Computed values

compound; symmetry; functional; remark; mixing enthalpy with respect to Cm SnGeSi4 and Cm PbGeSi4 [meV atom⁻¹]
SnPbGe2Si8; P1; DFT (LDA); doubtful: it includes the strain energy of another functional's geometry; 0.364